At the r2SCAN+rVV10 level, a single Cu adatom at a B-type step on Cu(111) with In in every other edge site (remark: this method missed its lab check on barriers; the adatom is metastable, as it's lower once it enters or rearranges the surface; the added element's arrangement is assumed) shows a terrace migration energy for hopping, upper terrace of 0.051 eV, a hop barrier for an adatom attached at the step's foot, moving along the step of 0.374 eV, a descent saddle-point energy for the hop mechanism, relative to the upper-edge adsorption site of 0.556 eV, an Ehrlich–Schwöbel barrier via hopping (saddle-point energy at the step minus that on the terrace) of 0.461 eV, a step-down diffusion barrier via atomic exchange, relative to the upper-edge site of 0.065 eV and an excess energy of the exchange-descent transition state over the terrace-diffusion transition state of -0.030 eV. According to r2SCAN+rVV10, a single Ir adatom at an A-type step on Ir(111) with W in every other edge site (remark: this method missed its lab check on barriers; the added element's arrangement is assumed) has a terrace migration energy for hopping, upper terrace of 0.513 eV, a hop barrier for an adatom attached at the step's foot, moving along the step of 1.553 eV, a descent saddle-point energy for the hop mechanism, relative to the upper-edge adsorption site of 0.401 eV, an Ehrlich–Schwöbel barrier via hopping (saddle-point energy at the step minus that on the terrace) of -1.090 eV, a step-down diffusion barrier via atomic exchange, relative to the upper-edge site of 0.451 eV and an excess energy of the exchange-descent transition state over the terrace-diffusion transition state of -1.040 eV. At the RPBE level, a lone Ru adatom at an A step (square microfacet) of Ru(0001), with Bi at every third step-edge site (remark: the same calculation in r2SCAN+rVV10 missed its lab check on barriers; the adatom is metastable, as it's lower once it enters or rearranges the surface; functionals disagree on its spin; the added element's arrangement is assumed) shows a terrace migration energy for hopping, upper terrace of 0.686 eV, a hop barrier for an adatom attached at the step's foot, moving along the step of 1.498 eV, a descent saddle-point energy for the hop mechanism, relative to the upper-edge adsorption site of 0.784 eV, an Ehrlich–Schwöbel barrier via hopping (saddle-point energy at the step minus that on the terrace) of 0.421 eV, a step-down diffusion barrier via atomic exchange, relative to the upper-edge site of 0.431 eV and an excess energy of the exchange-descent transition state over the terrace-diffusion transition state of 0.068 eV.